HSE06 gives Sn on Hf's site next to Ta on Hf's site in monoclinic HfO2 in P21/c (charge 0, spin 1/2, about C1 symmetry, nucleus: O with 2 Hf at 2.03 to 2.10 Å and 1 Sn at 2.05 Å, 2.05 Å from the atom with the most spin) (remark: this charge is never the stable one) a smallest-magnitude principal value of the ¹⁷O hyperfine tensor of -52.0 MHz, a principal component of A(¹⁷O) with the second-largest magnitude of -52.1 MHz, a ¹⁷O HFC principal value Aii (greatest in magnitude) of -78.8 MHz and a core-polarization contribution to the ¹⁷O isotropic hyperfine coupling constant of 6.47 MHz. HSE06 predicts that a nearest-neighbor La_{Zr}–La_{Zr} pair in ordered Hf0.5Zr0.5O2 in #7 (polar orthorhombic phase, Hf and Zr in alternate (001) planes, charge -1, spin 1/2, about C1 symmetry, nucleus: O with 2 Hf at 2.08 to 2.13 Å and 2 La at 2.30 to 2.39 Å, 4.59 Å from the atom with the most spin) (remark: this charge is never the stable one) has a smallest-magnitude principal value of the ¹⁷O hyperfine tensor of -1.53 MHz, a principal component of A(¹⁷O) with the second-largest magnitude of -1.56 MHz, a ¹⁷O HFC principal value Aii (greatest in magnitude) of -11.0 MHz and a core-polarization contribution to the ¹⁷O isotropic hyperfine coupling constant of 2.60 MHz. HSE06 predicts that Cu on Y's site in cubic Y2O3 in Ia-3 (charge +2, spin 1, on the Y site with 6 O at a mean 2.28 Å, about C1 symmetry, nucleus: O with 4 Y at 2.18 to 2.39 Å, 2.76 Å from the atom with the most spin) (remark: a lower, rearranged state exists) has a smallest-magnitude principal value of the ¹⁷O hyperfine tensor of -0.20 MHz, a principal component of A(¹⁷O) with the second-largest magnitude of -2.32 MHz, a ¹⁷O HFC principal value Aii (greatest in magnitude) of -22.8 MHz and a core-polarization contribution to the ¹⁷O isotropic hyperfine coupling constant of 7.03 MHz. HSE06 predicts that a nearest-neighbor N_{O}–Li_{Ga} pair in beta-gallium oxide in #12 (charge +2, spin 1/2, on the Ga site with 4 O at a mean 1.84 Å and the O site with 3 Ga at a mean 1.87 Å, about C1 symmetry, nucleus: O with 1 N at 1.33 Å and 2 Ga at 2.17 to 2.22 Å, 1.33 Å from the atom with the most spin) has a smallest-magnitude principal value of the ¹⁷O hyperfine tensor of 2.15 MHz, a principal component of A(¹⁷O) with the second-largest magnitude of 5.01 MHz, a ¹⁷O HFC principal value Aii (greatest in magnitude) of -92.3 MHz and a core-polarization contribution to the ¹⁷O isotropic hyperfine coupling constant of 24.6 MHz. HSE06 gives a nearest-neighbor Va_{O}–Na_{Mg} pair in rock-salt magnesium oxide (charge 0, spin 1/2, about C4v symmetry, nucleus: O with 6 Mg at 2.09 to 2.14 Å, 3.67 Å from the atom with the most spin, mean of 4 alike) a smallest-magnitude principal value of the ¹⁷O hyperfine tensor of -13.1 MHz, a principal component of A(¹⁷O) with the second-largest magnitude of -13.1 MHz, a ¹⁷O HFC principal value Aii (greatest in magnitude) of -22.0 MHz and a core-polarization contribution to the ¹⁷O isotropic hyperfine coupling constant of 2.08 MHz. HSE06 gives a nearest-neighbor Zr_{Al}–Si_{Al} pair in alpha-alumina in #167 (charge +1, spin 1/2, about C1 symmetry, nucleus: O with 1 Si at 1.69 Å, 2 Al at 1.90 to 2.17 Å and 1 Zr at 2.09 Å, 2.09 Å from the atom with the most spin) (remark: this charge is never the stable one) a smallest-magnitude principal value of the ¹⁷O hyperfine tensor of -10.8 MHz, a principal component of A(¹⁷O) with the second-largest magnitude of -11.0 MHz, a ¹⁷O HFC principal value Aii (greatest in magnitude) of -28.3 MHz and a core-polarization contribution to the ¹⁷O isotropic hyperfine coupling constant of 2.77 MHz. HSE06 predicts that a nearest-neighbor Si_{Zn}–Ag_{Zn} pair in zincite (zinc oxide) (charge +2, spin 1/2, about C1 symmetry, nucleus: O with 3 Zn at 1.93 to 2.02 Å and 1 Ag at 2.09 Å, 2.09 Å from the atom with the most spin) has a smallest-magnitude principal value of the ¹⁷O hyperfine tensor of 3.52 MHz, a principal component of A(¹⁷O) with the second-largest magnitude of 3.94 MHz, a ¹⁷O HFC principal value Aii (greatest in magnitude) of -56.9 MHz and a core-polarization contribution to the ¹⁷O isotropic hyperfine coupling constant of 17.1 MHz. HSE06 predicts that Al on Ge's site next to Al on Ge's site in rutile GeO2 in P42/mnm (charge -1, spin 1/2, about Cs symmetry, nucleus: O with 2 Ge at 1.85 to 1.87 Å and 1 Al at 1.91 Å, 2.67 Å from the atom with the most spin, mean of 2 alike) has a smallest-magnitude principal value of the ¹⁷O hyperfine tensor of -0.26 MHz, a principal component of A(¹⁷O) with the second-largest magnitude of -0.34 MHz, a ¹⁷O HFC principal value Aii (greatest in magnitude) of -15.0 MHz and a core-polarization contribution to the ¹⁷O isotropic hyperfine coupling constant of 3.85 MHz. HSE06 predicts that Y on Zr's site next to a vacancy of O in ZrSiO4 in I41/amd (charge 0, spin 1/2, about Cs symmetry, nucleus: O with 1 Si at 1.63 Å and 2 Zr at 2.13 to 2.32 Å, 3.31 Å from the atom with the most spin, mean of 2 alike) (remark: this charge is never the stable one) has a smallest-magnitude principal value of the ¹⁷O hyperfine tensor of -1.71 MHz, a principal component of A(¹⁷O) with the second-largest magnitude of -1.86 MHz, a ¹⁷O HFC principal value Aii (greatest in magnitude) of -6.56 MHz and a core-polarization contribution to the ¹⁷O isotropic hyperfine coupling constant of 1.07 MHz. HSE06 gives the point defect Ni_{La} in hexagonal lanthanum oxide in #164 (charge +1, spin 2, about Cs symmetry, nucleus: O with 5 La at 2.67 to 2.81 Å and 4 O at 2.96 to 3.03 Å, 3.34 Å from the atom with the most spin) (remark: a lower, rearranged state exists) a smallest-magnitude principal value of the ¹⁷O hyperfine tensor of 21.4 MHz, a principal component of A(¹⁷O) with the second-largest magnitude of 21.6 MHz, a ¹⁷O HFC principal value Aii (greatest in magnitude) of -73.4 MHz and a core-polarization contribution to the ¹⁷O isotropic hyperfine coupling constant of 27.1 MHz. HSE06 gives B on Si's site next to a vacancy of O in HfSiO4 in I41/amd (charge +2, spin 1/2, about Cs symmetry, nucleus: O with 1 B at 1.34 Å and 2 Hf at 2.19 to 2.31 Å, 2.39 Å from the atom with the most spin, mean of 2 alike) a smallest-magnitude principal value of the ¹⁷O hyperfine tensor of 6.93 MHz, a principal component of A(¹⁷O) with the second-largest magnitude of 7.24 MHz, a ¹⁷O HFC principal value Aii (greatest in magnitude) of -28.1 MHz and a core-polarization contribution to the ¹⁷O isotropic hyperfine coupling constant of 9.60 MHz. HSE06 gives Co on Ti's site in tetragonal SrTiO3 in I4/mcm (charge 0, spin 1/2, about C1 symmetry, nucleus: O with 1 Co at 1.83 Å, 1 Ti at 2.13 Å and 4 Sr at 2.63 to 2.79 Å, 1.83 Å from the atom with the most spin) (remark: some of the distortion may be the host's own) a smallest-magnitude principal value of the ¹⁷O hyperfine tensor of -0.28 MHz, a principal component of A(¹⁷O) with the second-largest magnitude of 18.2 MHz, a ¹⁷O HFC principal value Aii (greatest in magnitude) of -35.8 MHz and a core-polarization contribution to the ¹⁷O isotropic hyperfine coupling constant of 3.50 MHz.